Compound & System & Functional & Remark & ¹⁷O quadrupole coupling constant (C_Q) [MHz] \\
\hline
amorphous InGaZnO$_4$ (a-InGaZnO$_4$) & O atom (bonded to 1 In, 1 Ga and 1 Zn; 3.25 Å from the defect) at an O vacancy (charge 0; the missing O was bonded to 1 In and 2 Zn; nearest metals Zn at 1.9 Å, In at 1.9 Å, Zn at 2.3 Å, Ga at 2.8 Å and Ga at 3.0 Å) & HSE06 on r2SCAN geometries & such values missed their lab check; a learned potential made the glass & 5.43 \\